First-principles data

Be atom occupying an Ta site in amorphous Ta4N5, mean value over the sites sampled by r2SCAN (remark: not checked against measurements; a learned potential made the glass; some hops don't start from their lowest state; only 2 sites gave a value; sites were chosen for an easy hop of the host's atom) => migration barrier into a neighboring Ta vacancy 0.30 eV
NbI5 on Si-precovered (13.7 nm⁻²), Si-terminated NbSi2(10-12), 1.53 nm² surface supercell by RPBE//rev-vdW-DF2 (remark: the same calculation in rev-vdW-DF2 missed its lab check on clean surfaces; the surface itself rearranges; the layer has a lower arrangement that the search missed) => adsorbate binding energy (negative = attractive) -0.82 eV